Crystal	Symmetry	System	Functional	Remark	ΔE_sub [eV]
InAlS3	R32, rhombohedral	germanium incorporated on the indium sublattice, 1 in every 6 substituted	PBE+D3(BJ)	doubtful: it includes the strain energy of another functional's geometry	1.2
ordered Hf0.5Ti0.5O2	Pmc2_1, orthorhombic	scandium incorporated on the titanium sublattice, 1 in every 4 substituted	vdW-DF	doubtful: it includes the strain energy of another functional's geometry	1.4